DFT results

formula & system & theory & remark & result \\
\hline
aqueous cleavage of the Si-O bond of Si(C3H7)(OH)2-OSiH3 (a cluster model of a low-k film or a silane's monolayer) by HF with H3O⁺ & 3 further explicit waters, etchant at 1 mol/L, its parts already together, associative path & ωB97M-V/C-PCM//B3LYP-D4 & this method missed its lab check & Gibbs energy of the reactant complex relative to the separated reactants (25 °C) 15.8 kJ/mol; Gibbs energy of the first transition state relative to the separated reactants (Si-F forms and 3 H transfers, 25 °C) 65.2 kJ/mol; Gibbs energy of the first intermediate relative to the separated reactants (adduct, 25 °C) 26.8 kJ/mol; Gibbs energy of the second transition state relative to the separated reactants (2 H transfers, 25 °C) 58.2 kJ/mol; Gibbs energy of the second intermediate relative to the separated reactants (adduct, 25 °C) 51.2 kJ/mol; Gibbs energy of the product complex relative to the separated reactants (25 °C) 1.0 kJ/mol \\
NH3-aided breaking of the Si-Si bond by H2O under aqueous conditions in silicon modeled as the cluster Si(SiH3)F2-SiH3 & 3 further explicit waters, etchant at 1 mol/L, associative path & ωB97M-V/SMD//B3LYP-D4 & this method missed its lab check & Gibbs energy of the reactant complex relative to the separated reactants (25 °C) 17.2 kJ/mol; Gibbs energy of the first transition state relative to the separated reactants (Si-O forms and 2 H transfers, 25 °C) 33.5 kJ/mol; Gibbs energy of the intermediate relative to the separated reactants (adduct, 25 °C) -20.1 kJ/mol; Gibbs energy of the second transition state relative to the separated reactants (Si-Si breaks and H transfer, 25 °C) 25.4 kJ/mol; Gibbs energy of the product complex relative to the separated reactants (25 °C) -134.1 kJ/mol \\
the aqueous oxidation of the Si-Ge bond of Si(GeH3)2(OH)-GeH3 (a cluster model of SiGe) by HO2⁻ & 3 further explicit waters, etchant at 1 mol/L, multistep oxidation & ωB97M-V/SMD//B3LYP-D4 & this method missed its lab check & Gibbs energy of the reactant complex relative to the separated reactants (25 °C) -15.1 kJ/mol; Gibbs energy of the first transition state relative to the separated reactants (Si-O forms, 25 °C) 21.7 kJ/mol; Gibbs energy of the intermediate relative to the separated reactants (adduct, 25 °C) 0.3 kJ/mol; Gibbs energy of the second transition state relative to the separated reactants (Ge-O forms, Si-Ge breaks, O-O breaks and H transfer, 25 °C) 17.3 kJ/mol; Gibbs energy of the product complex relative to the separated reactants (25 °C) -449.7 kJ/mol \\
cleavage of the Si–N bond of the silicon nitride cluster model Si(OH)3-N(SiH3)2 by H2SO4 in aqueous solution & 3 further explicit waters, etchant at 1 mol/L, its parts already together, associative path & PBE0-D3(BJ)/SMD//B3LYP-D4 & this method missed its lab check & Gibbs energy of the reactant complex relative to the separated reactants (25 °C) 5.1 kJ/mol; Gibbs energy of the first transition state relative to the separated reactants (Si-O forms and H transfer, 25 °C) 46.4 kJ/mol; Gibbs energy of the intermediate relative to the separated reactants (adduct, 25 °C) 28.6 kJ/mol; Gibbs energy of the second transition state relative to the separated reactants (Si-N breaks, 25 °C) 36.5 kJ/mol; Gibbs energy of the product complex relative to the separated reactants (25 °C) -3.2 kJ/mol \\
aqueous cleavage of the Si-O bond of Si(OH)-O at a corner of the prism Si6O9, on the edge between its two triangles, whose other corners bear H (a cluster model of SiO2) by HF with H3O⁺ & 3 further explicit waters, etchant at 1 mol/L, its parts already together, associative path & LC-ωPBE-D3(BJ)/SMD//B3LYP-D4 & this method missed its lab check & Gibbs energy of the reactant complex relative to the separated reactants (25 °C) 30.3 kJ/mol; Gibbs energy of the first transition state relative to the separated reactants (Si-F forms and H transfer, 25 °C) 64.1 kJ/mol; Gibbs energy of the intermediate relative to the separated reactants (adduct, 25 °C) 52.5 kJ/mol; Gibbs energy of the second transition state relative to the separated reactants (Si-O breaks and H transfer, 25 °C) 70.9 kJ/mol; Gibbs energy of the product complex relative to the separated reactants (25 °C) 26.1 kJ/mol \\
Si–Ge bond oxidation by peracetic acid in water (Si(GeH3)3–GeH3 cluster model of SiGe) & 3 further explicit waters, etchant at 1 mol/L, one-step oxidation & ωB97M-V/SMD//B3LYP-D4 & this method missed its lab check & Gibbs energy of the reactant complex relative to the separated reactants (25 °C) 20.3 kJ/mol; Gibbs energy of the transition state relative to the separated reactants (Si-O forms, Ge-O forms, Si-Ge breaks, O-O breaks and H transfer, 25 °C) 130.2 kJ/mol; Gibbs energy of the product complex relative to the separated reactants (25 °C) -380.5 kJ/mol \\
HF-assisted Si-O hydrolysis step in aqueous etching of SiO2 (modeled by the Si(OH)2F-OSi(OH)3 cluster) & 3 further explicit waters, etchant at 1 mol/L, associative path & ωB97M-V/SMD//B3LYP-D4 & this method missed its lab check & Gibbs energy of the reactant complex relative to the separated reactants (25 °C) 17.0 kJ/mol; Gibbs energy of the intermediate relative to the separated reactants (adduct, 25 °C) 43.2 kJ/mol; Gibbs energy of the second transition state relative to the separated reactants (Si-O breaks and 3 H transfers, 25 °C) 78.7 kJ/mol; Gibbs energy of the product complex relative to the separated reactants (25 °C) 29.0 kJ/mol \\
the aqueous cleavage of the Si-Ge bond of Si(OSiH3)(GeH3)2-GeH3 (a cluster model of SiGe under its native oxide) by F⁻ & 3 further explicit waters, etchant at 1 mol/L, associative path & PBE0-D3(BJ)/SMD//B3LYP-D4 & this method missed its lab check & Gibbs energy of the reactant complex relative to the separated reactants (25 °C) 35.6 kJ/mol; Gibbs energy of the first transition state relative to the separated reactants (Si-F forms, 25 °C) 73.9 kJ/mol; Gibbs energy of the first intermediate relative to the separated reactants (adduct, 25 °C) 45.4 kJ/mol; Gibbs energy of the second intermediate relative to the separated reactants (with the bond broken and a new group on the center, 25 °C) 55.7 kJ/mol; Gibbs energy of the third transition state relative to the separated reactants (Si-O forms and H transfer, 25 °C) 72.9 kJ/mol; Gibbs energy of the product complex relative to the separated reactants (25 °C) -20.2 kJ/mol \\
aqueous-phase Si–H hydrolysis of Si(OH)3-H by H2O & 3 further explicit waters, in pure water, associative path & DLPNO-CCSD(T)/CBS//B3LYP-D4 plus ωB97M-V/SMD solvation & this method missed its lab check & Gibbs energy of the reactant complex relative to the separated reactants (25 °C) 11.4 kJ/mol; Gibbs energy of the first transition state relative to the separated reactants (Si-O forms and 2 H transfers, 25 °C) 100.4 kJ/mol; Gibbs energy of the intermediate relative to the separated reactants (adduct, 25 °C) 96.2 kJ/mol; Gibbs energy of the second transition state relative to the separated reactants (Si-H breaks and H transfer, 25 °C) 114.4 kJ/mol; Gibbs energy of the product complex relative to the separated reactants (25 °C) -71.3 kJ/mol \\
the aqueous cleavage of the Si-Si bond of Si(SiH3)2(OH)-SiH3 (a cluster model of silicon) by HF & no further explicit waters, etchant at 1 mol/L, direct path with no adduct & ωB97M-V/SMD//B3LYP-D4 & this method missed its lab check & Gibbs energy of the reactant complex relative to the separated reactants (25 °C) 5.4 kJ/mol; Gibbs energy of the transition state relative to the separated reactants (Si-F forms, Si-Si breaks and H transfer, 25 °C) 160.6 kJ/mol; Gibbs energy of the product complex relative to the separated reactants (25 °C) -107.3 kJ/mol \\
aqueous cleavage of the Si-N bond of Si(OPO(OH)2)(OH)2-NHSiH3 (a cluster model of nitride in phosphoric acid) by HF & 3 further explicit waters, etchant at 1 mol/L, associative path & PBE0-D3(BJ)/SMD//B3LYP-D4 & this method missed its lab check & Gibbs energy of the reactant complex relative to the separated reactants (25 °C) -21.2 kJ/mol; Gibbs energy of the first transition state relative to the separated reactants (Si-F forms, 25 °C) 11.3 kJ/mol; Gibbs energy of the intermediate relative to the separated reactants (adduct, 25 °C) -39.0 kJ/mol; Gibbs energy of the second transition state relative to the separated reactants (Si-N breaks, 25 °C) -22.7 kJ/mol; Gibbs energy of the product complex relative to the separated reactants (25 °C) -78.0 kJ/mol \\
oxidative attack by aqueous H2O2 on the Ge–H bond of the Ge model cluster Ge(GeH3)3-H & 3 further explicit waters, etchant at 1 mol/L, one-step oxidation & ωB97M-V/SMD//B3LYP-D4 & this method missed its lab check & Gibbs energy of the reactant complex relative to the separated reactants (25 °C) 27.9 kJ/mol; Gibbs energy of the product complex relative to the separated reactants (25 °C) -333.6 kJ/mol \\
aqueous oxidation of the Si-Si bond of SiH(OH)-SiH2 in the ring SiH(OH)(SiH2)4 (a cluster model of amorphous silicon) by HO2⁻ & 3 further explicit waters, etchant at 1 mol/L, multistep oxidation & LC-ωPBE-D3(BJ)/SMD//B3LYP-D4 & this method missed its lab check & Gibbs energy of the reactant complex relative to the separated reactants (25 °C) -12.8 kJ/mol; Gibbs energy of the first transition state relative to the separated reactants (Si-O forms, 25 °C) 19.7 kJ/mol; Gibbs energy of the intermediate relative to the separated reactants (adduct, 25 °C) -2.2 kJ/mol; Gibbs energy of the second transition state relative to the separated reactants (Si-O forms, Si-Si breaks, O-O breaks and H transfer, 25 °C) 27.8 kJ/mol; Gibbs energy of the product complex relative to the separated reactants (25 °C) -527.7 kJ/mol \\
the aqueous cleavage of the Si-F bond of SiH3-F by water (helped by HF) & 3 further explicit waters, etchant at 1 mol/L, associative path & PBE0-D3(BJ)/SMD//B3LYP-D4 & this method missed its lab check & Gibbs energy of the reactant complex relative to the separated reactants (25 °C) 26.6 kJ/mol; Gibbs energy of the intermediate relative to the separated reactants (adduct, 25 °C) 23.0 kJ/mol; Gibbs energy of the second transition state relative to the separated reactants (Si-F breaks and 5 H transfers, 25 °C) 59.4 kJ/mol; Gibbs energy of the product complex relative to the separated reactants (25 °C) 40.2 kJ/mol \\
GeH3-H + CH3CO3H reaction (Ge–H oxidation, aqueous) & 3 further explicit waters, etchant at 1 mol/L, one-step oxidation & r2SCAN-D4/SMD//B3LYP-D4 & this method missed its lab check & Gibbs energy of the reactant complex relative to the separated reactants (25 °C) 21.5 kJ/mol; Gibbs energy of the transition state relative to the separated reactants (Ge-O forms, H-O forms, Ge-H breaks and O-O breaks, 25 °C) 71.7 kJ/mol; Gibbs energy of the product complex relative to the separated reactants (25 °C) -334.1 kJ/mol \\
aqueous-phase scission of the yttrium–oxygen bond in Y(OH)F(H2O)-OY(OH)2(H2O) (a molecular model for Y2O3) by HCl & 3 further explicit waters, etchant at 1 mol/L, its parts already together, a path on which the metal first binds the new group & PBE0-D3(BJ)/SMD//B3LYP-D4 & this method missed its lab check; includes the metal's uptake of water; the metal may hold too few waters; forms with a further bridge, which can be much lower, were left out & Gibbs energy of the reactant complex relative to the separated reactants (25 °C) -109.2 kJ/mol; Gibbs energy of the first transition state relative to the separated reactants (Y-Cl forms, 25 °C) -89.8 kJ/mol; Gibbs energy of the intermediate relative to the separated reactants (with the bond whole and a new group other than water on the metal, 25 °C) -120.3 kJ/mol; Gibbs energy of the second transition state relative to the separated reactants (Y-O breaks, 25 °C) -80.3 kJ/mol; Gibbs energy of the product complex relative to the separated reactants (25 °C) -90.7 kJ/mol \\
aqueous oxidation of the Si-H bond of SiH-H on an edge of a ten-atom cage cut from silicon and capped with H, as on a (100) face (a cluster model of silicon) by H2O2 & 3 further explicit waters, etchant at 1 mol/L, multistep oxidation & PBE0-D3(BJ)/SMD//B3LYP-D4 & this method missed its lab check & Gibbs energy of the reactant complex relative to the separated reactants (25 °C) 28.5 kJ/mol; Gibbs energy of the intermediate relative to the separated reactants (adduct, 25 °C) 96.3 kJ/mol; Gibbs energy of the second transition state relative to the separated reactants (H-O forms, Si-H breaks and O-O breaks, 25 °C) 123.1 kJ/mol; Gibbs energy of the product complex relative to the separated reactants (25 °C) -389.2 kJ/mol \\
the aqueous cleavage of the Ge-F bond of Ge(OH)3-F by water & 3 further explicit waters, in pure water, associative path & ωB97M-V/C-PCM//B3LYP-D4 & this method missed its lab check & Gibbs energy of the reactant complex relative to the separated reactants (25 °C) 9.3 kJ/mol; Gibbs energy of the first transition state relative to the separated reactants (Ge-O forms, 25 °C) 14.2 kJ/mol; Gibbs energy of the first intermediate relative to the separated reactants (adduct, 25 °C) -2.2 kJ/mol; Gibbs energy of the second intermediate relative to the separated reactants (adduct, 25 °C) 16.3 kJ/mol; Gibbs energy of the third transition state relative to the separated reactants (Ge-F breaks, 25 °C) 39.6 kJ/mol; Gibbs energy of the product complex relative to the separated reactants (25 °C) 22.9 kJ/mol \\
H3O⁺-mediated hydrolytic cleavage of the Si–Si bond in the silicon model cluster Si(SiH3)F2-SiH3 in aqueous acid & 3 further explicit waters, etchant at 1 mol/L, direct path with no adduct & ωB97M-V/SMD//B3LYP-D4 & this method missed its lab check; probably too high, as the hydronium must stay beside the bond & Gibbs energy of the reactant complex relative to the separated reactants (25 °C) 36.7 kJ/mol; Gibbs energy of the transition state relative to the separated reactants (Si-O forms, Si-Si breaks and H transfer, 25 °C) 150.3 kJ/mol; Gibbs energy of the product complex relative to the separated reactants (25 °C) -76.0 kJ/mol \\
aqueous-phase scission of the silicon–oxygen bond in Si(OH)3-OSiH3 (a molecular model for SiO2) by HCl & 3 further explicit waters, etchant at 1 mol/L, its parts already together, associative path & ωB97M-V/SMD//B3LYP-D4 & this method missed its lab check & Gibbs energy of the reactant complex relative to the separated reactants (25 °C) 13.9 kJ/mol; Gibbs energy of the first transition state relative to the separated reactants (Si-Cl forms and 2 H transfers, 25 °C) 82.5 kJ/mol; Gibbs energy of the second transition state relative to the separated reactants (Si-O breaks, 25 °C) 85.3 kJ/mol; Gibbs energy of the product complex relative to the separated reactants (25 °C) 53.6 kJ/mol \\
aqueous cleavage of the Si-N bond of Si(OH)3-N(SiH3)2 (a cluster model of silicon nitride) by NH2OH (by its O) & 3 further explicit waters, etchant at 1 mol/L, associative path & ωB97M-V/SMD//B3LYP-D4 & this method missed its lab check & Gibbs energy of the reactant complex relative to the separated reactants (25 °C) 13.4 kJ/mol; Gibbs energy of the first transition state relative to the separated reactants (Si-O forms, 25 °C) 46.8 kJ/mol; Gibbs energy of the first intermediate relative to the separated reactants (adduct, 25 °C) 42.7 kJ/mol; Gibbs energy of the second transition state relative to the separated reactants (H transfer, 25 °C) 83.1 kJ/mol; Gibbs energy of the second intermediate relative to the separated reactants (adduct, 25 °C) 55.2 kJ/mol; Gibbs energy of the product complex relative to the separated reactants (25 °C) -0.4 kJ/mol \\
the aqueous cleavage of the Si-N bond of Si(NHSiH3)(NH2)2-NH2 (a cluster model of silicon nitride) by HF & 3 further explicit waters, etchant at 1 mol/L, associative path & LC-ωPBE-D3(BJ)/SMD//B3LYP-D4 & this method missed its lab check & Gibbs energy of the reactant complex relative to the separated reactants (25 °C) -4.7 kJ/mol; Gibbs energy of the first transition state relative to the separated reactants (Si-F forms, 25 °C) 9.2 kJ/mol; Gibbs energy of the intermediate relative to the separated reactants (adduct, 25 °C) -45.2 kJ/mol; Gibbs energy of the second transition state relative to the separated reactants (Si-N breaks, 25 °C) -23.7 kJ/mol; Gibbs energy of the product complex relative to the separated reactants (25 °C) -94.9 kJ/mol \\
aqueous oxidation of the Si-H bond of Si(AsH2)(SiH3)(OH)-H (a cluster model of silicon with arsenic) by HO2⁻ & 3 further explicit waters, etchant at 1 mol/L, multistep oxidation & LC-ωPBE-D3(BJ)/SMD//B3LYP-D4 & this method missed its lab check & Gibbs energy of the reactant complex relative to the separated reactants (25 °C) -12.8 kJ/mol; Gibbs energy of the first transition state relative to the separated reactants (Si-O forms, 25 °C) 22.1 kJ/mol; Gibbs energy of the intermediate relative to the separated reactants (adduct, 25 °C) 2.5 kJ/mol; Gibbs energy of the second transition state relative to the separated reactants (H-O forms, Si-H breaks and O-O breaks, 25 °C) 87.4 kJ/mol; Gibbs energy of the product complex relative to the separated reactants (25 °C) -454.1 kJ/mol \\
the aqueous cleavage of the Si-O bond of Si(CH3)3-OSiH3 (a cluster model of a low-k organosilicate) by two HF & 3 further explicit waters, etchant at 1 mol/L, its parts already together, direct path with no adduct & ωB97M-V/C-PCM//B3LYP-D4 & this method missed its lab check & Gibbs energy of the reactant complex relative to the separated reactants (25 °C) 34.2 kJ/mol; Gibbs energy of the transition state relative to the separated reactants (Si-F forms, Si-O breaks and 5 H transfers, 25 °C) 100.8 kJ/mol; Gibbs energy of the product complex relative to the separated reactants (25 °C) 20.3 kJ/mol \\